Computed values

With PBE, we obtain for 6H-SiC (space group P63mc) (started as P63mc (form 2)) (remark: doubtful: it includes the strain energy of another functional's geometry) an energy relative to the P63mc (form 1) phase of -0.01 meV/atom. Calculations on zinc-blende ZnS (space group F-43m) with PBEsol (remark: doubtful: the k-mesh, or the interpolation on it, may be too coarse) yield an energy relative to the P63mc (form 1) phase of -1.14 meV/atom.